Simulation summary

We ran DD-r²SCAN on the Al–vacancy complex (Al_{Si}–Vac_{C}) in 3C-SiC (F-43m) (most stable geometry for each charge state) (remark: not checked against measurements) and found that its P_min (q = +1, EF at VBM), lowest principal value of the elastic dipole tensor Pij (P > 0 for expansion) is 0.6 eV, its intermediate principal double-force moment of the defect (elastic dipole, positive = expansive), charge +1, Fermi level at the top of the valence band is 3.3 eV and its largest principal value of the elastic dipole tensor in charge state +1 with the Fermi level at the VBM (positive for lattice expansion) is 3.3 eV. When the Ga–Hf complex (Ga_{Al}–Hf_{Al}) in α-Al2O3 (R-3c) (most stable geometry for each charge state) is calculated with DD-r²SCAN (remark: not checked against measurements), the P_min (q = +1, EF at VBM), lowest principal value of the elastic dipole tensor Pij (P > 0 for expansion) is 21.4 eV, the intermediate principal double-force moment of the defect (elastic dipole, positive = expansive), charge +1, Fermi level at the top of the valence band is 21.4 eV and the largest principal value of the elastic dipole tensor in charge state +1 with the Fermi level at the VBM (positive for lattice expansion) is 24.3 eV. When the C–Ge complex (C_{O}–Ge_{Zr}) in monoclinic ZrO2 (most stable geometry for each charge state) is calculated with HSE06 (remark: not checked against measurements), the P_min (q = +2, EF at VBM), lowest principal value of the elastic dipole tensor Pij (P > 0 for expansion) is -4.7 eV, the intermediate principal double-force moment of the defect (elastic dipole, positive = expansive), charge +2, Fermi level at the top of the valence band is 15.1 eV and the largest principal value of the elastic dipole tensor in charge state +2 with the Fermi level at the VBM (positive for lattice expansion) is 16.8 eV. When the Au–Se complex (Au_{Si}–Se_{Si}) in diamond cubic Si (most stable geometry for each charge state) is calculated with HSE06, the P_min (q = -1, EF at VBM), lowest principal value of the elastic dipole tensor Pij (P > 0 for expansion) is 4.0 eV, the intermediate principal double-force moment of the defect (elastic dipole, positive = expansive), charge -1, Fermi level at the top of the valence band is 5.2 eV and the largest principal value of the elastic dipole tensor in charge state -1 with the Fermi level at the VBM (positive for lattice expansion) is 5.2 eV. We ran HSE06 on Zn on Ga's site next to interstitial F in wurtzite GaN (P63mc) (in its lowest form at each charge) (remark: the pair may not be bound; not checked against measurements) and found that its P_min (q = -2, EF at VBM), lowest principal value of the elastic dipole tensor Pij (P > 0 for expansion) is 11.9 eV, its intermediate principal double-force moment of the defect (elastic dipole, positive = expansive), charge -2, Fermi level at the top of the valence band is 13.0 eV and its largest principal value of the elastic dipole tensor in charge state -2 with the Fermi level at the VBM (positive for lattice expansion) is 16.0 eV. We ran DD-r²SCAN on Al on Hf's site next to Al on Hf's site in monoclinic HfO2 (P21/c) (in its lowest form at each charge) (remark: not checked against measurements) and found that its P_min (q = -2, EF at VBM), lowest principal value of the elastic dipole tensor Pij (P > 0 for expansion) is -23.2 eV, its intermediate principal double-force moment of the defect (elastic dipole, positive = expansive), charge -2, Fermi level at the top of the valence band is -4.6 eV and its largest principal value of the elastic dipole tensor in charge state -2 with the Fermi level at the VBM (positive for lattice expansion) is -1.5 eV. We ran HSE06 on Br at an interstitial site (Br_{i}) in zinc-blende GaP (F-43m) (at the energy minimum of the migration path) (remark: not checked against measurements) and found that its P_min (q = +1, EF at VBM), lowest principal value of the elastic dipole tensor Pij (P > 0 for expansion) is 8.2 eV, its intermediate principal double-force moment of the defect (elastic dipole, positive = expansive), charge +1, Fermi level at the top of the valence band is 8.8 eV and its largest principal value of the elastic dipole tensor in charge state +1 with the Fermi level at the VBM (positive for lattice expansion) is 29.0 eV. We ran HSE06 on the Si–Si complex (Si_{As}–Si_{As}) in zinc-blende GaAs (most stable geometry for each charge state) and found that its lowest principal value of the force dipole tensor at defect charge q = 0 (positive when it dilates the crystal) is -9.5 eV, its second-largest principal component of the elastic dipole tensor for charge state 0 (positive if the defect expands the lattice) is 3.1 eV and its maximum eigenvalue of the elastic dipole tensor Pij for q = 0 (positive = expansive) is 4.3 eV. We ran DD-r²SCAN on Hf on Al's site next to Zr on Al's site in wurtzite AlN (P63mc) (in its lowest form at each charge) (remark: not checked against measurements) and found that its lowest principal value of the force dipole tensor at defect charge q = 0 (positive when it dilates the crystal) is 12.6 eV, its second-largest principal component of the elastic dipole tensor for charge state 0 (positive if the defect expands the lattice) is 31.0 eV and its maximum eigenvalue of the elastic dipole tensor Pij for q = 0 (positive = expansive) is 32.1 eV. We ran HSEsol on the F–Y complex (F_{O}–Y_{Zr}) in zircon-type ZrSiO4 (most stable geometry for each charge state) (remark: the supercell may bias an open shell's anisotropy; not checked against measurements) and found that its P_min (q = +1, EF at VBM), lowest principal value of the elastic dipole tensor Pij (P > 0 for expansion) is 9.5 eV, its intermediate principal double-force moment of the defect (elastic dipole, positive = expansive), charge +1, Fermi level at the top of the valence band is 13.5 eV and its largest principal value of the elastic dipole tensor in charge state +1 with the Fermi level at the VBM (positive for lattice expansion) is 16.7 eV. When the Li–vacancy complex (Li_{Be}–Vac_{Be}) in wurtzite BeO (most stable geometry for each charge state) is calculated with r2SCAN (remark: not checked against measurements), the lowest principal value of the force dipole tensor at defect charge q = 0 (positive when it dilates the crystal) is 8.0 eV, the second-largest principal component of the elastic dipole tensor for charge state 0 (positive if the defect expands the lattice) is 9.7 eV and the maximum eigenvalue of the elastic dipole tensor Pij for q = 0 (positive = expansive) is 10.6 eV. When the Al–Al complex (Al_{Si}–Al_{Si}) in α-quartz SiO2 (P3_221) (most stable geometry for each charge state) is calculated with HSE06 (remark: the supercell may bias an open shell's anisotropy; not checked against measurements), the P_min (q = -1, EF at VBM), lowest principal value of the elastic dipole tensor Pij (P > 0 for expansion) is 0.9 eV, the intermediate principal double-force moment of the defect (elastic dipole, positive = expansive), charge -1, Fermi level at the top of the valence band is 4.2 eV and the largest principal value of the elastic dipole tensor in charge state -1 with the Fermi level at the VBM (positive for lattice expansion) is 7.0 eV. When interstitial K in anatase TiO2 (I41/amd) (in the lowest form on its migration path) is calculated with r2SCAN (remark: not checked against measurements), the P_min (q = +1, EF at VBM), lowest principal value of the elastic dipole tensor Pij (P > 0 for expansion) is 3.9 eV, the intermediate principal double-force moment of the defect (elastic dipole, positive = expansive), charge +1, Fermi level at the top of the valence band is 22.4 eV and the largest principal value of the elastic dipole tensor in charge state +1 with the Fermi level at the VBM (positive for lattice expansion) is 30.4 eV. We ran HSE06 on the O–vacancy pair (O_{C}–Vac_{C}) in diamond (C) (most stable geometry for each charge state) (remark: the spin is unsure) and found that its P_min (q = -1, EF at VBM), lowest principal value of the elastic dipole tensor Pij (P > 0 for expansion) is -5.5 eV, its intermediate principal double-force moment of the defect (elastic dipole, positive = expansive), charge -1, Fermi level at the top of the valence band is 5.8 eV and its largest principal value of the elastic dipole tensor in charge state -1 with the Fermi level at the VBM (positive for lattice expansion) is 19.6 eV. We ran HSE06 on the Al–C complex (Al_{Si}–C_{N}) in beta-Si3N4 (most stable geometry for each charge state) (remark: the supercell may bias an open shell's anisotropy; not checked against measurements) and found that its P_min (q = +1, EF at VBM), lowest principal value of the elastic dipole tensor Pij (P > 0 for expansion) is -4.2 eV, its intermediate principal double-force moment of the defect (elastic dipole, positive = expansive), charge +1, Fermi level at the top of the valence band is 12.2 eV and its largest principal value of the elastic dipole tensor in charge state +1 with the Fermi level at the VBM (positive for lattice expansion) is 18.3 eV. When the Be–H complex (Be_{Al}–H_{i}) in zinc-blende AlAs (most stable geometry for each charge state) is calculated with HSE06 (remark: not checked against measurements), the lowest principal value of the force dipole tensor at defect charge q = 0 (positive when it dilates the crystal) is -1.7 eV, the second-largest principal component of the elastic dipole tensor for charge state 0 (positive if the defect expands the lattice) is -1.7 eV and the maximum eigenvalue of the elastic dipole tensor Pij for q = 0 (positive = expansive) is 2.2 eV.